[r²SCAN] MgSc₃Zn₈ in P3m1: ε2^inter(0.5 eV) = 103, ε2^inter(0.75 eV) = 57, ε2^inter(1 eV) = 45, ε2^inter(1.25 eV) = 37, ε2^inter(1.5 eV) = 33, ε2^inter(2 eV) = 19
[r²SCAN] chromium(III) telluride (Cr₂Te₃) in P3̄1c: ε2^inter(0.5 eV) = 28, ε2^inter(0.75 eV) = 19, ε2^inter(1 eV) = 16, ε2^inter(1.25 eV) = 13, ε2^inter(1.5 eV) = 11, ε2^inter(2 eV) = 10